## TaSiGe (#42)
RPA@r2SCAN results
energy relative to the composition-weighted average of TaGe₂ and TaSi₂ in their I4/mmm forms: 16.07 meV atom⁻¹

## YGa5Al (P4/mmm), Ca substituting for Y, 25% Ca
TASK results
mean density of states in a window of roughly ±0.4 eV centred on EF: 0.314 states/eV per atom

## Hf₃Sn₂S₂Se₈ (#164), lead replacing tin, 1 of 6 replaced
HISS results
remark: doubtful
calculated largest spacing between adjacent energy levels near the Fermi level: 0.744 eV

## Ag₃NbS₂Se₂ (#35)
r2SCAN meta-GGA results
calculated largest spacing between adjacent energy levels near the Fermi level: 1.675 eV
calculated E_gap (HOMO-LUMO): 1.675 eV

## Sc₂Pt₄AlSi (#38), (010) slab, 7.1 Å slab
DFT (PBEsol) results
mean density of states in a window of roughly ±0.2 eV centred on EF: 0.479 states/eV per atom

## Ca₆O₅F (#12), (010) slab, 10.1 Å slab
SevenNet-0 (machine-learned potential) results
surface energy σ: 0.80 J/m2

## Ru₂Co₃Al₅ (#123), neutral aluminum on the cobalt site (8-fold site), 40-site supercell
r2SCAN meta-GGA results
remark: doubtful
mean density of states in a window of roughly ±0.4 eV centred on EF: 0.383 states/eV per atom
spin polarization P close to the Fermi level: 6.75 %
total spin magnetic moment of the cell: 0.699 μ_B
largest atomic spin magnetic moment: 0.707 μ_B

## Ag₂CdSiS₄ (#31), bismuth replacing sulfur (site 1 of 3), 1 of 16 replaced
r2SCAN+D3(BJ) results
substitutional energy: 2.70 eV

## SrTa₂O₆ (#162), (11-20) slab, 7.9 Å slab
r2SCAN+D3(BJ)-ATM results
IP: 7.84 eV

## SrNiIn₄ (#63), (110) slab, 8.6 Å slab
r2SCAN meta-GGA results
avg. NN distance rNN: 2.783 Å
extent of the slab's atomic coordinates along the surface normal: 7.661 Å
shortest interatomic distance: 2.569 Å

## InB₂P₂As (#156), germanium replacing arsenic, 1 of 4 replaced
r2SCAN meta-GGA results
mean density of states in a window of roughly ±0.4 eV centred on EF: 0.089 states/eV per atom

## Ir₃Rh (#194), (0001) slab, 6.6 Å slab
r2SCAN+rVV10 results
remark: doubtful: it includes the strain energy of another functional's geometry
surface energy σ: 2.87 J/m2